{"compound": "tetragonal perovskite PbVO₃", "system": "biaxial ε∥ = +1.5%, (001) plane", "method": "r2SCAN meta-GGA", "maximum local spin moment [Bohr magnetons]": 0.988, "E_strain [meV per atom]": 3.294, "average in-plane stress (tensile positive) [GPa]": 2.490}
{"compound": "Ag2CuAl", "space_group": "P3m1", "system": "-1.6% uniaxial strain along [11-20]", "method": "DFT (PBEsol)", "theoretical bandgap energy [eV]": 0.00}
{"compound": "Fe2CoNi", "space_group": "P4/mmm", "system": "+3% shear strain between [001] and [100]", "method": "DFT (PBEsol)", "average nearest-neighbor distance [Å]": 2.401, "shortest bond length from Ni to its first coordination sphere [Å]": 2.389, "maximum distance from Ni to its first-shell neighbors [Å]": 2.885}
{"compound": "monoclinic Rb₂InFeO₄", "space_group": "P2₁/m", "method": "PBE+U", "net magnetization [μB per atom]": 0.00}